First-principles data

When the gas-phase reaction [La(SiMe3)3]2 → 2 La(SiMe3)3 is calculated with a collision-limit estimate on PBE0-D3(BJ) (remark: not checked against measurements), the log10 of the upper-bound first-order rate constant (s⁻¹) in the high-pressure limit at 200 °C is -15.1, the log10 of the upper-bound first-order rate constant (s⁻¹) in the high-pressure limit at 300 °C is -8.4 and the log10 of the upper-bound first-order rate constant (s⁻¹) in the high-pressure limit at 400 °C is -3.8. When an O atom (neighbours Ga at 1.83 Å (which has 4 O), In at 2.14 Å (4 O), In at 2.17 Å (6 O); 2.18 Å from the defect) at an O vacancy (charge +2; the missing O was bonded to 1 In and 2 Ga; nearest metals Ga at 2.3 Å, Ga at 2.3 Å, Ga at 2.6 Å, Ga at 2.8 Å and In at 3.1 Å) in a-In-Ga-O (cation ratio In:Ga = 1:1) (1 eV broadening, energies calibrated against the measured ZnO peak) is calculated with r2SCAN with half a core hole (remark: not checked against measurements; a learned potential made the glass), the cross section at the 1st of 5 maxima in the O K-edge NEXAFS spectrum is 1.00 Mb, the cross section at the 2nd of 5 maxima in the O K-edge NEXAFS is 0.98 Mb, the O K-edge XANES intensity at the top of peak 3 of 5 (as a cross section) is 1.01 Mb, the photoabsorption cross-section σ at O K-edge peak 4 of 5 is 0.78 Mb and the photoabsorption cross-section σ at O K-edge peak 5 of 5 is 0.47 Mb. When the reaction between surface-bound IrCl3 and SiI3 yielding IrCl2 and SiClI3 adsorbates on the Si-terminated (011) face of IrSi (axes chosen so that b < a < c) is calculated with harmonic transition-state theory on optB88-vdW//rev-vdW-DF2 (remark: the same calculation in rev-vdW-DF2 missed its lab check on barriers; a bond is so stretched that an adsorbate may be little more than its pieces; a lower path, on which other bonds change too, may exist; the barrier may be far too high, as the path may not begin at the reactant's lowest pose; further bonds break past the saddle), the log₁₀(k1/s⁻¹), forward step, per site with θ = 1 for each adsorbed reactant, T = 200 °C is 1.6, the log₁₀(k1/s⁻¹), forward step, per site with θ = 1 for each adsorbed reactant, T = 300 °C is 3.6 and the log₁₀(k1/s⁻¹), forward step, per site with θ = 1 for each adsorbed reactant, T = 400 °C is 4.9. When shandite Pb2Ni3S2 (r2SCAN-optimized geometry) is calculated with HSE06 + Boltzmann transport with a constant relaxation time (remark: the same calculation in r2SCAN missed its lab check on Hall coefficients for a constant mean free path), the normal Hall coefficient at 295 K (low field along a, negative for n-type conduction) is -6.03 ×10⁻¹⁰ m³/C, the low-field ordinary Hall coeff. (295 K, B ∥ c, n-type negative) is -16.7 ×10⁻¹⁰ m³/C and the orientationally averaged weak-field ordinary Hall coefficient at 295 K is -9.57 ×10⁻¹⁰ m³/C.